DFT results

Formula & Space group & Method & Result & experimental value \\
\hline
Ti₃Hf₂N₄ & #164 & r2SCAN+DMFT at 600 K with no U on the anions & DMFT optical conductivity integrated up to 0.5 eV, normalized to the band-structure value 95 %; DMFT-calculated visible light transmission (VLT) through a 10 nm metal layer 38 %; DMFT solar absorptance of a flat surface 38.5 %; α_DMFT(λ = 5000 nm) 38.6 per μm; DMFT reflectance at 5000 nm 89 %; PM-phase bandgap Eg in the DMFT calculation of optical spectra 0.0 eV & - \\
Ti₂Sc₂N₃ & #12 & r2SCAN+DMFT at 600 K with no U on the anions & DMFT optical conductivity integrated up to 0.5 eV, normalized to the band-structure value 98 %; DMFT-calculated visible light transmission (VLT) through a 10 nm metal layer 34 %; DMFT solar absorptance of a flat surface 50.2 %; α_DMFT(λ = 5000 nm) 24.4 per μm; DMFT reflectance at 5000 nm 84 %; PM-phase bandgap Eg in the DMFT calculation of optical spectra 0.0 eV & - \\
MgTi4N5 & Immm & r2SCAN+DMFT at 600 K with no U on the anions & DMFT optical conductivity integrated up to 0.5 eV, normalized to the band-structure value 90 %; DMFT luminous transmittance of a 10 nm thick film 73.9 %; fraction of incident solar energy absorbed by the flat metal surface in DMFT 45 %; α_DMFT(λ = 633 nm) 35.2 per μm; DMFT reflectance at 633 nm 47 %; PM-phase bandgap Eg in the DMFT calculation of optical spectra 0.0 eV & - \\
ZrTi5N4 & C2/m & r2SCAN+DMFT at 600 K with no U on the anions & DMFT optical conductivity integrated up to 0.5 eV, normalized to the band-structure value 97 %; DMFT luminous transmittance of a 10 nm thick film 26.6 %; fraction of incident solar energy absorbed by the flat metal surface in DMFT 42 %; α_DMFT(λ = 633 nm) 65.1 per μm; DMFT reflectance at 633 nm 56 %; PM-phase bandgap Eg in the DMFT calculation of optical spectra 0.0 eV & - \\
Ti₃ON & #161 & r2SCAN+DMFT at 600 K with no U on the anions & DMFT optical conductivity integrated up to 0.5 eV, normalized to the band-structure value 94 %; DMFT-calculated visible light transmission (VLT) through a 10 nm metal layer 25 %; DMFT solar absorptance of a flat surface 44.7 %; α_DMFT(λ = 5000 nm) 26.7 per μm; DMFT reflectance at 5000 nm 87 %; PM-phase bandgap Eg in the DMFT calculation of optical spectra 0.0 eV & - \\
TaTi₄N₄ & #87 & r2SCAN+DMFT at 600 K with no U on the anions & DMFT optical conductivity integrated up to 0.5 eV, normalized to the band-structure value 98 %; DMFT luminous transmittance of a 10 nm thick film 24 %; fraction of incident solar energy absorbed by the flat metal surface in DMFT 38 %; α_DMFT(λ = 633 nm) 81.5 per μm; DMFT reflectance at 633 nm 65 %; PM-phase bandgap Eg in the DMFT calculation of optical spectra 0.0 eV & - \\
Ti₆N₅ & #12 & r2SCAN+DMFT at 600 K with no U on the anions & DMFT optical conductivity integrated up to 0.5 eV, normalized to the band-structure value 100 %; DMFT luminous transmittance of a 10 nm thick film 30.8 %; fraction of incident solar energy absorbed by the flat metal surface in DMFT 33 %; α_DMFT(λ = 633 nm) 80.7 per μm; DMFT reflectance at 633 nm 69 %; PM-phase bandgap Eg in the DMFT calculation of optical spectra 0.0 eV & - \\
TiHfN₂ & #166 & r2SCAN+DMFT at 600 K with no U on the anions & DMFT optical conductivity integrated up to 0.5 eV, normalized to the band-structure value 99 %; DMFT luminous transmittance of a 10 nm thick film 60 %; fraction of incident solar energy absorbed by the flat metal surface in DMFT 23 %; α_DMFT(λ = 633 nm) 64.8 per μm; DMFT reflectance at 633 nm 81 %; PM-phase bandgap Eg in the DMFT calculation of optical spectra 0.0 eV & - \\
TiHfN & #65 & r2SCAN+DMFT at 600 K with no U on the anions & DMFT optical conductivity integrated up to 0.5 eV, normalized to the band-structure value 98 %; DMFT luminous transmittance of a 10 nm thick film 28.7 %; fraction of incident solar energy absorbed by the flat metal surface in DMFT 48 %; α_DMFT(λ = 633 nm) 52.1 per μm; DMFT reflectance at 633 nm 48 %; PM-phase bandgap Eg in the DMFT calculation of optical spectra 0.0 eV & - \\
Ti3N & R-3c & r2SCAN+DMFT at 600 K with no U on the anions & DMFT optical conductivity integrated up to 0.5 eV, normalized to the band-structure value 93 %; DMFT-calculated visible light transmission (VLT) through a 10 nm metal layer 25 %; DMFT solar absorptance of a flat surface 45.2 %; α_DMFT(λ = 5000 nm) 22.1 per μm; DMFT reflectance at 5000 nm 82 %; PM-phase bandgap Eg in the DMFT calculation of optical spectra 0.0 eV & - \\
CaNbN2 & R-3m & r2SCAN+DMFT at 600 K with no U on the anions & DMFT optical conductivity integrated up to 0.5 eV, normalized to the band-structure value 94 %; DMFT luminous transmittance of a 10 nm thick film 56 %; fraction of incident solar energy absorbed by the flat metal surface in DMFT 56 %; α_DMFT(λ = 633 nm) 14.0 per μm; DMFT reflectance at 633 nm 22 %; PM-phase bandgap Eg in the DMFT calculation of optical spectra 0.0 eV & - \\
Li₂Cr₂P₃O₁₂ & #2 & r2SCAN+DMFT at 600 K with no U on the anions & DMFT optical conductivity integrated up to 0.5 eV, normalized to the band-structure value 2 %; DMFT-calculated visible light transmission (VLT) through a 10 nm metal layer 92 %; fraction of incident solar energy absorbed by the flat metal surface in DMFT 90 %; α_DMFT(λ = 633 nm) 1.1 per μm; DMFT reflectance at 633 nm 11 %; paramagnetic-phase gap from DMFT optics 0.0 eV & - \\
VTi₄N₄ & #87 & r2SCAN+DMFT at 600 K with no U on the anions & DMFT optical conductivity integrated up to 0.5 eV, normalized to the band-structure value 95 %; DMFT-calculated visible light transmission (VLT) through a 10 nm metal layer 27 %; DMFT solar absorptance of a flat surface 37.7 %; α_DMFT(λ = 5000 nm) 31.4 per μm; DMFT reflectance at 5000 nm 86 %; PM-phase bandgap Eg in the DMFT calculation of optical spectra 0.0 eV & - \\
Ti3N2 & Immm & r2SCAN+DMFT at 600 K with no U on the anions & DMFT optical conductivity integrated up to 0.5 eV, normalized to the band-structure value 93 %; DMFT-calculated visible light transmission (VLT) through a 10 nm metal layer 24 %; DMFT solar absorptance of a flat surface 41.4 %; α_DMFT(λ = 5000 nm) 35.8 per μm; DMFT reflectance at 5000 nm 90 %; PM-phase bandgap Eg in the DMFT calculation of optical spectra 0.0 eV & - \\
distrontium iridium tetroxide (Sr₂IrO₄) & #139 & r2SCAN+DMFT at 600 K with no U on the anions & DMFT optical conductivity integrated up to 0.5 eV, normalized to the band-structure value 85 %; DMFT luminous transmittance of a 10 nm thick film 87 %; fraction of incident solar energy absorbed by the flat metal surface in DMFT 74 %; α_DMFT(λ = 633 nm) 3.9 per μm; DMFT reflectance at 633 nm 11 %; PM-phase bandgap Eg in the DMFT calculation of optical spectra 0.0 eV & Sr2IrO4 (I41/acd): band gap 0.24 eV \\
calcium nickel nitride (CaNiN) & #131 & r2SCAN+DMFT at 600 K with no U on the anions & DMFT optical conductivity integrated up to 0.5 eV, normalized to the band-structure value 84 %; DMFT luminous transmittance of a 10 nm thick film 68.4 %; fraction of incident solar energy absorbed by the flat metal surface in DMFT 59 %; α_DMFT(λ = 633 nm) 20.4 per μm; DMFT reflectance at 633 nm 29 %; PM-phase bandgap Eg in the DMFT calculation of optical spectra 0.0 eV & - \\